Calculated properties

an isolated system of one neutral bromine atom and one neutral hafnium atom (screened-to-unscreened ratio of the internuclear potential, for the lowest state found) was studied in scalar-relativistic r2SCAN (remark: not checked against measurements), where its screening function at an interatomic distance of 0.8 Å equals 0.0113, its screening function at an interatomic distance of 0.9 Å equals 0.00788 and its screening function at an interatomic distance of 1 Å equals 0.00556.
Within transition-state theory on r2SCAN+rVV10 (no better than guessing on published processes), the initial uptake of MoCl5 after the inhibitor bis(dimethylamino)dimethylsilane (100 Pa; a layer with a one-molecule gap in each cell wherever it stays) on bare Mo(110) versus hydroxylated monoclinic ZrO2(-111), with 4.5 bridging OH per nm² (precursor at 10 Pa) (remark: this method missed its lab check on sticking probabilities; first steps on ideal surfaces, not a film's selectivity; this approach missed its lab check on selectivity; uptake on Mo(110) is rough) is found to have a log10 of the relative uptake rate on Mo(110) versus ZrO2 at 250 °C of 0.0.
The reaction O-H* + MoO2Cl2 → O-MoO2Cl* + HCl at a full inhibitor layer of ethanol (bound by EtOH + OH* → C2H5O* + H2O; 3.4 per nm²) on amorphous WO3 with 4.1 OH per nm² (a model of tungsten's native oxide) (1.46 nm² cell) was studied in optB88-vdW//r2SCAN+rVV10 (remark: not checked against measurements; one patch of a glass that a learned potential made), where its transition-state energy relative to the separated reactants equals 0.23 eV, its transition-state energy relative to the adsorbed state equals 1.05 eV, its transition-state destabilization by the inhibitor (positive if raised), inhibited minus uninhibited surface at their respective best sites equals 0.50 eV, its energy of the adsorbed products relative to the separated reactants equals -0.16 eV and its E(separated products) − E(separated reactants) equals 0.19 eV.
hexafluorobutadiene adsorbed on fluorinated monoclinic HfO2(-111), with 18.3 F per nm² (molecular adsorption, coverage 0.76 nm⁻²) was studied in r2SCAN+rVV10 (remark: the surface is metastable, as it has a lower form), where its shortest adsorbate–surface F–Hf distance equals 2.71 Å and its maximum adsorption-induced C–F bond length change equals 0.038 Å.
Within ωB97M-V//ωB97X-D3(BJ), the polar dissociation of an isolated SiCl2(NH2)2 molecule to SiCl(NH2)2⁺ and Cl⁻ by electron impact (remark: not checked against measurements) is found to have a thermochemical threshold Eth(0 K) of 7.50 eV.
gaseous SbCl⁻ (anion of: antimony monochloride) was studied in ωB97M-V//ωB97X-D3(BJ), where its 2S+1 (ground state) equals 2.
The reaction N-H* + SiCl4 → N-SiCl3* + HCl on amorphous Si2N2O with 1.7 NH2, 3.4 OH and 3.4 NH per nm² (1.18 nm² cell) was studied in HSE06-D3(BJ)//r2SCAN+rVV10 (remark: not checked against measurements; its edge-sharing tetrahedra may be unusually reactive; one patch of a glass that a learned potential made; the slab has a lower form), where its E(separated products) − E(separated reactants) equals -0.23 eV.
Within harmonic transition-state theory on rev-vdW-DF2, the CH3CH2OH* + F* → CH3CH2O* + HF* step on the (110) surface of W (remark: this method missed its lab check on barriers) is found to have a log10 of the backward rate constant in site⁻¹ s⁻¹ at 300 °C and unit coverages of 10.2.
a polar-face SiO2/4H-SiC structure with one Si atom near the interface replaced by C (6.4 Å into the 4H-SiC from interface 2, the C face, (000-1), of 4H-SiC against SiO2, at a site bonded to 4 C, Fermi level at the VBM of 4H-SiC, against graphite and Si) was studied in r2SCAN meta-GGA (remark: one site in one model; not checked against measurements), where its E_f (q = 0) equals 3.85 eV.
The etch step (*O)SiF3 + HF(g) + HF(g) → *OH + HF(g) + SiF4(g) (HF breaking the last Si-O back bond, with a second HF as the proton's relay; once the site has reacted with 1 HF) on amorphous SiO2 with 4.1 OH per nm² (at a site where one Si atom starts bonded to F at 1.56, F at 1.57, F at 1.57, O at 1.59 Å, 1.45 nm² cell) was studied in r2SCAN+rVV10 (remark: one patch of a glass that a learned potential made; one site of one small amorphous model; the surface is metastable, as it has a lower form), where its O-H distance of the newly formed bond in the product equals 0.97 Å.
The hydrogen interstitial adjacent to a carbon self-interstitial (H_i–C_i) in 4H-silicon carbide (4H polytype, charge 0, spin 1/2, about Cs symmetry, nucleus: Si with 4 C at 1.78 to 1.90 Å, 1.78 Å from the atom with the most spin) was studied in HSE06 hybrid DFT (remark: the isotropic part lacks core polarization), where its ²⁹Si isotropic hyperfine coupling constant equals 30.4 MHz and its axial spin-dipolar term b of the ²⁹Si A-tensor (A∥ = a_iso + 2b) equals -1.59 MHz.
free-standing h-BN monolayer with one B vacancy, the 3 atoms bordering it swapped for O, plus one Al adatom was studied in r2SCAN+rVV10 (remark: not checked against measurements), where its Eb for penetration through the sheet, from the landing site equals 1.32 eV.
Within transition-state theory with Eckart tunneling on ωB97M-V//ωB97X-D3(BJ), the gas-phase reaction Al(CH3CH(CH3)O)(CH3)2 + HOSiH2OSiH2OH → Al(OSiH2OSiH2OH)(CH3CH(CH3)O)(CH3) + CH4 (second reactant: a molecular model of a pair of neighbouring silanols; surface modeled: silica) (remark: not checked against measurements; a proton relay through the neighboring OH wasn't searched, and can be far lower; overstated, as the saddle lies below the reactants) is found to have a log₁₀ of the second-order rate constant (cm³ molecule⁻¹ s⁻¹) in the infinite-pressure limit at 100 °C of -10.7, a log₁₀ of the second-order rate constant (cm³ molecule⁻¹ s⁻¹) in the infinite-pressure limit at 200 °C of -12.2, a log₁₀ of the second-order rate constant (cm³ molecule⁻¹ s⁻¹) in the infinite-pressure limit at 300 °C of -13.2 and a log₁₀ of the second-order rate constant (cm³ molecule⁻¹ s⁻¹) in the infinite-pressure limit at 400 °C of -13.8.
H_i migration in ordered Hf0.5Zr0.5O2 (Pc, No. 7) (an ordered alloy, path: the lowest for long-range travel along one line, charge -1) was studied in DFT (PBEsol) (remark: not checked against measurements), where its migration barrier equals 0.73 eV.
Within r2SCAN+rVV10, tetragonal ZrO2 (P42/nmc) whose cation sites are 12.5% Gd and 6.25% Ge and whose O sites are 3.12% vacant for charge compensation (no applied stress, one SQS realization with cell contents Zr26Gd4Ge2O62) is found to have an effective coordination number of Gd of 7.6, an average bond length of Gd of 2.345 Å, an effective coordination number of Zr of 6.6, an average bond length of Zr of 2.148 Å, an effective coordination number of Ge of 4.0 and an average bond length of Ge of 1.785 Å.
ZrCuSiAs (P4/nmm, No. 129) (r²SCAN geometry) was studied in PBEsol + Boltzmann transport with a constant mean free path (remark: not checked against measurements), where its [ρ(B) − ρ(0)]/ρ(0) (orbital, B ⊥ J, mean of three axes, Bλ = 100 T nm) equals 2.4 %, its [ρ(B) − ρ(0)]/ρ(0) (orbital, B ⊥ J, mean of three axes, Bλ = 1000 T nm) equals 93 %, its longitudinal orbital magnetoresistance Δρ/ρ at Bℓ = 100 T nm, averaged over three axes equals 1.4 % and its longitudinal orbital magnetoresistance Δρ/ρ at Bℓ = 1000 T nm, averaged over three axes equals 48 %.